compound & symmetry & method & result \\
\hline
C$_6$H$_7$BrO$_3$ & P2$_1$2$_1$2$_1$ & r²SCAN+rVV10 shifted to the HSE06 gap & index of refraction along a at a wavelength of 589 nm 1.69; b-axis refractive index at 589 nm 1.69; refractive index for 589 nm light polarised parallel to the c-axis 1.83 \\
YHg2 & P6/mmm & r²SCAN & total spin magnetization with SOC 0.24 μB per formula unit \\
CsTaVS5 & P-1 & r²SCAN+rVV10 & absolute value of the nuclear quadrupole coupling constant of tantalum 833 MHz; Ta NQR frequency ν$_{NQR}$ (highest line) 175 MHz; main component V$_{zz}$ of the EFG tensor at V -4.12 ×10²¹ V/m²; EFG asymmetry parameter η at the V site 0.24; absolute value of the nuclear quadrupole coupling constant of vanadium 5.18 MHz; V NQR frequency ν$_{NQR}$ (highest line) 1.10 MHz \\
C$_8$H$_8$CuN$_{10}$O$_4$ & P2$_1$/c & r²SCAN+rVV10 & onset of opposite-spin states below the top of the valence band 0.01 eV; onset of opposite-spin states above the bottom of the conduction band 1.13 eV \\